## Al2 Cu8 Ga1 in P-1, No. 2, Au-on-Cu substitution (AuCu) (site 3 of 4), on 1 of 24 sublattice sites
r2SCAN results
density of states within about 0.4 eV of the Fermi level: 0.252 states/eV per atom

## Ca2 Ge3 Pd4 Sn1 in P-4m2, No. 115, As-on-Ge substitution (AsGe) (4-fold site), on 1 of 12 sublattice sites
optB88-vdW results
density of states within about 0.4 eV of the Fermi level: 0.496 states/eV per atom

## B1 Ba2 Pd6 Sb1 in C2/m, No. 12, neutral native B interstitial (B_i), 30 atoms per supercell
HSE06 results
remark: doubtful: the average over energy may be far from the value at the Fermi level itself, and can even change the other way
density of states within about 0.4 eV of the Fermi level: 0.366 states/eV per atom

## Ag1 Ca2 in I4/mmm, No. 139, Mg-on-Ag substitution (MgAg), on 1 of 9 sublattice sites
rMS-RPBEl results
density of states within about 0.4 eV of the Fermi level: 0.822 states/eV per atom

## As3 Ir4 La2 Mn1 in C222, No. 21, Sb-on-As substitution (SbAs) (4-fold site), on 1 of 9 sublattice sites
r2SCAN results
remark: not the ground state
density of states within about 0.4 eV of the Fermi level: 0.475 states/eV per atom
spin polarisation near the Fermi level: -14.15 %
net spin moment of the cell: 12.26 μB
largest spin moment on one atom: 3.916 μB

## Al1 Ba1 Ca1 Pt1 in R3m, No. 160, Au-on-Pt substitution (AuPt), 14.3% Au doping
MS-B86bl results
density of states within about 0.4 eV of the Fermi level: 0.888 states/eV per atom

## PtNi2Cu3Al6 in P4mm, Pd substituting for Ni (site 1 of 2), 1 in 8
r2SCAN results
density of states within about 0.4 eV of the Fermi level: 0.244 states/eV per atom

## Au2 Pt1 Sc4 Zn1 in R-3m, No. 166
r2SCAN results
density of states within about 0.4 eV of the Fermi level: 0.637 states/eV per atom

## C1 Ni3 Zn1 in Pm-3m, No. 221, Cu-on-Zn substitution (CuZn), on 1 of 8 sublattice sites
LDA results
density of states within about 0.4 eV of the Fermi level: 0.668 states/eV per atom

## Ag1 Zn5 in P-62m, No. 189, neutral antisite Zn on the Ag sublattice (ZnAg), 36 atoms per supercell
r2SCAN results
remark: doubtful
density of states within about 0.4 eV of the Fermi level: 0.196 states/eV per atom

## ScHf2Ga9 in P4/mmm, neutral Sc vacancy, 48-atom cell
r2SCAN results
density of states within about 0.4 eV of the Fermi level: 0.328 states/eV per atom

## Ge1 Nb1 Ta1 in Pnma, No. 62, As-on-Ge substitution (AsGe), on 1 of 8 sublattice sites
HISS results
density of states within about 0.4 eV of the Fermi level: 0.293 states/eV per atom

## Ga10 La2 Pd1 in I4/mmm, No. 139
r2SCAN results
density of states within about 0.4 eV of the Fermi level: 0.269 states/eV per atom

## Ti2Ir9Ni in P4/mmm, neutral Ir-on-Ti antisite, 48-atom cell
PBEsol results
density of states within about 0.4 eV of the Fermi level: 0.939 states/eV per atom

## MgCu9In2 in C2/m, neutral C interstitial, 36-atom cell
r2SCAN-L results
density of states within about 0.4 eV of the Fermi level: 0.338 states/eV per atom

## Sb1 Ti1 V2 in P42/mmc, No. 131
r2SCAN+SOC results
density of states within about 0.4 eV of the Fermi level: 1.143 states/eV per atom